First-principles data

r2SCAN+rVV10 run on C20H20MnN6O10 (P-1) finished: electron effective mass mn* (density of states) = 5.3 m_e, effective density of states at the conduction band edge at room temperature = 3.1e+20 per cm³, E(next same-spin CB) − E(lowest CB) = 0.01 eV, energy separation to the opposite-spin conduction band minimum = 0.00 eV, effective hole mass for density of states calculations = 11 m_e, valence band effective density of states Nv at room temperature = 8.6e+20 per cm³
r2SCAN meta-GGA run on Sn2In3Sr3 (#63) finished: optical reflectivity R at 450 nm = 58 %, optical reflectivity R at 550 nm = 58 %, optical reflectivity R at 633 nm = 55 %, optical reflectivity R at 650 nm = 54 %
r2SCAN meta-GGA run on ZrCuAs2 (I4/mmm) finished: absorptive part of the interband relative permittivity at 0.5 eV = 49, absorptive part of the interband relative permittivity at 0.75 eV = 56, absorptive part of the interband relative permittivity at 1 eV = 41, absorptive part of the interband relative permittivity at 1.25 eV = 31, absorptive part of the interband relative permittivity at 1.5 eV = 22, absorptive part of the interband relative permittivity at 2 eV = 21
r2SCAN meta-GGA run on Ga4Sc2Y (#71) finished: volume-specific absorption cross-section σ_abs/V of a small sphere in H₂O (400–700 nm) = 19 μm²/μm³, volume-specific absorption cross-section σ_abs/V of a small sphere in H₂O (700–1350 nm) = 5.6 μm²/μm³
r2SCAN+rVV10 run on CrAuSrTe3 (#11) finished: elastic constant C46 = -2.6 GPa
r2SCAN meta-GGA run on Ga2Au3Y (#12) finished: real permittivity ε′ at 633 nm = -9.9, ε2 at 633 nm = 22
r2SCAN meta-GGA run on CaAuGaAl (C2/m) finished: compression modulus = 77 GPa
HSE06 hybrid DFT run on SrPtSn (C2/m) finished: calculated energy gap = 0.00 eV